- Pb₂SnSe₂Te (P3̄m1): DFT-HSE06 calculated widest gap near the Fermi level 0.536 eV, calculated gap between filled and empty levels 0.536 eV
- mercury zinc telluride HgZn₅Te₆ (R3), Sb_Te (site 2 of 4), 1 in 12: DFT-r2SCAN substitution energy 1.60 eV
- nickel germanide (NiGe) (P4/nmm), (001) face, 9.6 Å film: DFT-HSE06 (remark: doubtful: the k-mesh, or the interpolation on it, may be too coarse) work function 4.64 eV
- zirconium tantalum nitride Zr₄TaN₄ (I4/m), (001) face, 6.9 Å film: rev-vdW-DF2 (remark: doubtful: it includes the strain energy of another functional's geometry) surface energy 1.92 J/m2
- LaYSiO₅ (Pc): HISS calculated widest gap near the Fermi level 7.226 eV, calculated gap between filled and empty levels 7.226 eV
- Ge₅SSe₃Te(112̄0) surface (R3m), 5.9 Å film: DFT-HSE06 calculated smallest direct gap 1.380 eV
- Ba₃SiGe₂O₉ (R3̄m): DFT (LDA) electron effective mass 0.33 m_e
- hafnium titanium vanadium oxide HfTi₂VO₈ (Cm): r²SCAN+D3(BJ) calculated gap between filled and empty levels 0.814 eV
- magnesium lanthanum rhodium germanide MgLaRhGe₂ (I4̄m2), (100) face, 8.3 Å film: HSEsol (remark: doubtful: it includes the strain energy of another functional's geometry) surface energy 1.39 J/m2
- potassium sodium tin chloride KNaSn₂Cl₆ (R3): RS-DDH calculated widest gap near the Fermi level 4.423 eV, calculated gap between filled and empty levels 4.423 eV
- GeSi₅ (C2), neutral Si_Ge, 48-atom cell, Ge-rich: DFT-r2SCAN formation energy -0.03 eV
- GaPSe₄ (P4̄2c), Cl_Se, 1 in 32: r²SCAN+D3(BJ) (remark: doubtful) calculated widest gap near the Fermi level 0.753 eV
- Na₂HOBr(010) surface (P2₁/m), 5.6 Å film: DFT-HSE06 electron affinity 1.73 eV
- Y-Ag-Cu compound YAgCu (I4mm), (110) face, 10.0 Å film: DFT-HSE06 (remark: doubtful: it includes the strain energy of another functional's geometry) surface energy 1.01 J/m2
- BiSb3Te6 (Imm2), (100) surface, 6.5 Å film: DFT-PBEsol (remark: doubtful) density of states within about 0.2 eV of the Fermi level 0.392 states/eV per atom
- Fe-Co-Ni compound Fe₁₂Co₃Ni (Pm3̄m): DFT-HSE06 density of states within about 0.4 eV of the Fermi level 0.314 states/eV per atom, spin polarisation near the Fermi level -45.99 %, largest spin moment on one atom 3.070 μB
- Mg₂GaPN₄ (Pmn2₁), S_N (site 3 of 3), 1 in 16: DFT-r2SCAN (remark: doubtful) substitution energy 2.59 eV
- Zr-In compound Zr₂In (C2/m), (100) face, 11.5 Å film: DFT-r2SCAN calculated band gap 0.00 eV
- BaV2F6 (P-31m), neutral H interstitial, 27-atom cell, from the pure elements: DFT-PBEsol (remark: not the ground state) formation energy 0.01 eV
- lanthanum gold arsenide LaAuAs (P3m1): DFT-HSE06 density of states within about 0.4 eV of the Fermi level 0.415 states/eV per atom
- Ga₅PAs₂Sb₂ (I4̄m2): DFT-PBEsol bulk modulus 63 GPa
- Rb₂TeSeS₄ (P1): DFT-PBEsol calculated band gap 1.32 eV
- Al4NP3 (R3m): HISS calculated band gap 1.68 eV
- Ta-Nb-In compound Ta₃Nb₃In₂ (I4mm): optB88-vdW density of states within about 0.4 eV of the Fermi level 0.659 states/eV per atom, energy of mixing from Ta3In and Nb3In in the P4/mmm structure -11.02 meV/atom
- V-Au compound V₃Au₂ (I4/mmm): TM (remark: doubtful: it includes the strain energy of another functional's geometry) formation energy -0.07 eV/atom
- Hf-Pd-Ag compound HfPd₂Ag (P4/mmm), Sc_Hf, 1 in 8: r²SCAN+SOC (remark: doubtful: it includes the strain energy of another functional's geometry) substitution energy -0.50 eV
- La₄Si₂Sb (I4̄2d), Ni_Si, 1 in 8: DFT-PBEsol density of states within about 0.4 eV of the Fermi level 0.728 states/eV per atom
- hafnium zirconium nitride HfZr₅N₆ (P6̄m2), neutral Zr_Hf, 48-atom cell, from the pure elements: PET-OMAD-S (machine-learned potential) formation energy -0.05 eV
- vanadium iron molybdenum boride VFeMo₆B₈ (Cm): DFT-PBEsol mean distance from V to its 7 nearest neighbours 2.285 Å, mean distance from Fe to its 7 nearest neighbours 2.258 Å
- lutetium yttrium oxide LuYO₄, slab model of the (010) surface, about 7 Å thick (on the ordered crystal's own axes): DFT (LDA) electron affinity 1.91 eV
- MnB4, (010) film, about 11 Å thick, with Ga for the outermost B: DFT-HSE06 (remark: doubtful) density of states within about 0.2 eV of the Fermi level 0.117 states/eV per atom
- Pt-In compound Pt₂In₃ (P3̄m1), Bi_In (6-fold site), 1 in 18: PET-OMat-S (machine-learned potential) substitution energy 1.01 eV